Simulation summary

According to PBEsol on HSE06 geometries, Mn incorporated on the Si sublattice in sinoite (Si2N2O) (charge 0, spin 3/2, about C1 symmetry, nucleus: Mn with 1 O at 1.77 Å and 3 N at 1.81 to 1.84 Å, part of the defect and with the most spin) (remark: not checked against measurements; the sign means little, as η is near 1) has an e²Qq/h (⁵⁵Mn) of -72.6 MHz.
According to DD-PBE0 on HSE06 geometries, Mn incorporated on the La sublattice in hexagonal La2O3 (P-3m1) (charge +1, spin 3/2, about Cs symmetry, nucleus: Mn with 4 O at 1.76 to 1.83 Å, part of the defect and with the most spin) (remark: not checked against measurements; this charge is never the stable one) has an e²Qq/h (⁵⁵Mn) of 71.5 MHz.
According to hybrid DFT (HSE06), Mn on Ga's site next to interstitial F in wurtzite GaN (P63mc) (charge 0, spin 3/2, about Cs symmetry, nucleus: Mn with 1 F at 1.82 Å and 4 N at 1.92 to 2.02 Å, part of the defect and with the most spin) (remark: not checked against measurements; the sign means little, as η is near 1) has an e²Qq/h (⁵⁵Mn) of -47.7 MHz and a ηQ of 0.95.
According to DD-PBE0 on HSE06 geometries, a defect pair of the Mn interstitial and a substitutional Ga impurity in diamond cubic Si (Fd-3m) (charge 0, spin 2, about Cs symmetry, nucleus: Mn with 9 Si at 2.45 to 2.80 Å and 1 Ga at 2.49 Å, part of the defect and with the most spin) (remark: not checked against measurements) has an e²Qq/h (⁵⁵Mn) of -31.6 MHz.
According to DD-PBE0 on HSE06 geometries, interstitial Mn in diamond-cubic Ge (Fd-3m) (at the measured lattice, charge +2, spin 5/2, about Td symmetry, nucleus: Mn with 10 Ge at 2.57 to 2.88 Å, part of the defect and with the most spin) (remark: not checked against measurements) has an e²Qq/h (⁵⁵Mn) of 0.00 MHz.